Simulation summary

| Formula | Space group | System | Functional | Remark | Result |
|---|---|---|---|---|---|
| Ge8SiC | Imm2 | - | GFN1-xTB (tight binding) | - | density of states within about 0.2 eV of the Fermi level 0.058 states/eV per atom |
| tetragonal AgCoMg2 | P4/mmm | cell parameters taken from Mg2PtAg | GGA-PBEsol | - | density of states within about 0.2 eV of the Fermi level 0.853 states/eV per atom; spin polarisation near the Fermi level -42.41 %; largest spin moment on one atom 0.270 μB |
| tetragonal Ni8Sn | I4/mmm | - | HSE06 | doubtful: it relaxed to a cell whose proportions differ from the given one's by over 8% | density of states within about 0.2 eV of the Fermi level 0.330 states/eV per atom; spin polarisation near the Fermi level -21.85 %; largest spin moment on one atom 0.822 μB |
| rhombohedral FeLa2MgS6 | R-3 | - | GGA-PBEsol | - | density of states within about 0.2 eV of the Fermi level 0.604 states/eV per atom; spin polarisation near the Fermi level -77.88 %; shear modulus (Hill average) 21.79 GPa; Young's modulus (Hill average) 59.61 GPa; elastic constant C11 124.6 GPa; elastic constant C12 73.08 GPa |
| tetragonal PdTi8 | I4/mmm | - | GGA-PBEsol | - | density of states within about 0.2 eV of the Fermi level 1.728 states/eV per atom |
| monoclinic MoSi2Zr | P21/m | cell parameters taken from ZrTiSi2 | HISS | - | density of states within about 0.2 eV of the Fermi level 0.481 states/eV per atom |
| orthorhombic MnPt5 | Cmmm | - | SCAN+rVV10 | - | density of states within about 0.2 eV of the Fermi level 0.761 states/eV per atom; spin polarisation near the Fermi level 19.80 %; largest spin moment on one atom 4.100 μB |
| cubic AuIn2Pd | Fm-3m | cell parameters taken from PdNiIn2 | BEEF-vdW | - | density of states within about 0.2 eV of the Fermi level 0.222 states/eV per atom; mean Fermi velocity 12.25 10⁵ m/s |
| tetragonal CoHfMoTi | P4mm | - | PBEsol+SOC | - | density of states within about 0.2 eV of the Fermi level 0.954 states/eV per atom; largest spin moment on one atom 0.352 μB; largest orbital moment on one atom, in size 0.028 μB |
| Nb3Bi | Pm-3n | - | WC | - | density of states within about 0.2 eV of the Fermi level 0.486 states/eV per atom |
| gamma-AlTi | - | - | GGA-PBEsol | - | density of states within about 0.2 eV of the Fermi level 1.280 states/eV per atom; mean Fermi velocity 2.790 10⁵ m/s |
| stannite-type Cu2MnSe4Sn | - | biaxially strained by -1% in the (001) plane | N12 | - | density of states within about 0.2 eV of the Fermi level 0.244 states/eV per atom; spin polarisation near the Fermi level 17.90 %; largest spin moment on one atom 3.878 μB; energy relative to the unstrained cell 1.109 meV/atom; mean in-plane stress, positive in tension -0.670 GPa |
| HfCoNiSi2 | I-4m2 | - | r2SCAN+rVV10 | - | density of states within about 0.2 eV of the Fermi level 0.375 states/eV per atom; spin polarisation near the Fermi level 4.55 %; largest spin moment on one atom 0.915 μB |
| LaHfAs2 | R-3m | - | rev-vdW-DF2 | - | density of states within about 0.2 eV of the Fermi level 0.388 states/eV per atom; mean Fermi velocity 6.444 10⁵ m/s |
| tetragonal AuPtTi | I4mm | - | r²SCAN | - | density of states within about 0.2 eV of the Fermi level 0.431 states/eV per atom; mean Fermi velocity 4.365 10⁵ m/s |
| trigonal MoS6TaTi | P3m1 | - | rVV10 | - | density of states within about 0.2 eV of the Fermi level 0.465 states/eV per atom; shear modulus (Hill average) 28.19 GPa; Young's modulus (Hill average) 71.80 GPa; elastic constant C11 178.3 GPa; elastic constant C12 59.40 GPa; elastic constant C13 12.42 GPa |
| fluorite-type CoSi2 | - | biaxially strained by -1% in the (111) plane | LDA (VWN) | - | density of states within about 0.2 eV of the Fermi level 0.341 states/eV per atom; mean Fermi velocity 7.483 10⁵ m/s |
| Cu3Au-type Cu3Pd | - | at 1.5 GPa | HSE06 | - | density of states within about 0.2 eV of the Fermi level 0.279 states/eV per atom; mean Fermi velocity 9.264 10⁵ m/s |
| trigonal HfSeTe | P3m1 | - | LDA (VWN) | - | density of states within about 0.2 eV of the Fermi level 0.204 states/eV per atom; mean Fermi velocity 3.501 10⁵ m/s |
| orthorhombic Mo4NbTi | Cmm2 | - | r2SCAN+D3(BJ)-ATM+SOC | - | density of states within about 0.2 eV of the Fermi level 0.781 states/eV per atom |
| orthorhombic MoV2 | Fmmm | - | r²SCAN | - | density of states within about 0.2 eV of the Fermi level 1.084 states/eV per atom; mean Fermi velocity 4.483 10⁵ m/s; Drude plasma energy (mean over directions) 7.297 eV; resistivity times mean free path, ρλ (mean over directions) 5.231 10⁻¹⁶ Ω m² |
| tetragonal CFe2Ga2Y | P4/mmm | biaxially strained by +1.5% in the (001) plane | r²SCAN | - | density of states within about 0.2 eV of the Fermi level 0.537 states/eV per atom; energy relative to the unstrained cell 7.591 meV/atom; mean in-plane stress, positive in tension 5.803 GPa |
| Mo4RuAlN2 | P-6m2 | - | LDA | - | density of states within about 0.2 eV of the Fermi level 0.696 states/eV per atom |
| rhombohedral PtSe | R3m | biaxially strained by +2% in the (0001) plane | GGA-PBEsol | - | density of states within about 0.2 eV of the Fermi level 0.478 states/eV per atom; energy relative to the unstrained cell 8.088 meV/atom; mean in-plane stress, positive in tension 3.309 GPa |